{"compound": "Hf(cyclo[CCHCHCHCH])CpCl adsorbed on Hf/N-terminated HfN(100)", "method": "rev-vdW-DF2", "smallest bond length between Hf of the adsorbate and N of the surface [angstrom]": 2.24, "d_min(Hf_ads-Hf_surf) [angstrom]": 3.04, "smallest bond length between C of the adsorbate and Hf of the surface [angstrom]": 2.34, "smallest bond length between Cl of the adsorbate and Hf of the surface [angstrom]": 2.62, "longest Hf-C bond length in the adsorbate [angstrom]": 2.52, "longest C–C bond in the adsorbed species [angstrom]": 1.46}